[DFT (r2SCAN)] Cs2RhF6 (P-3m1, trigonal): bulk modulus = 25 GPa
[PBEsol+DMFT] MoRuIrO6 (P3m1, trigonal), -1.2% (0001) biaxial strain: largest local d moment surviving at long times in the paramagnet = 1.799 μB, max. d-shell μ_inst = 2.149 μB
[DFT (PBEsol)] Cs4HfO4 (C2/m, monoclinic): average electron effective mass = 0.69 m_e
[PET-OMat-S (machine-learned potential)] Hf4Fe3Co (Pmmm, orthorhombic) (remark: without LO-TO splitting): top zone-centre optical mode = 204 cm⁻¹
[HSEsol] Hg5Cu3 (P4/mmm, tetragonal) (remark: doubtful: it relaxed to a cell whose proportions differ from the given one's by over 8%): theoretical bandgap = 0.00 eV
[DFT (r2SCAN)] CoAgCu2Al6 (P3m1): heat of formation = -0.24 eV per atom
[DFT (LDA)] Cd3ZnSe2Te2 (R3m, rhombohedral): average volume per atom = 28.3 Å³ per atom
[DFT (PBEsol)] Sn4Se5S (C2/m): a-axis lattice constant = 17.15 Å, lattice parameter b = 3.858 Å, lattice parameter c = 8.242 Å, theoretical density = 5.637 g/cm3, average distance from each atom to its closest neighbor = 2.733 Å, cell angle beta (conventional cell) = 103.1 °